First-principles data

La-Zr-Zn compound LaZrZn7 (R-3m) by DFT-r2SCAN -> E_form -0.3 eV per atom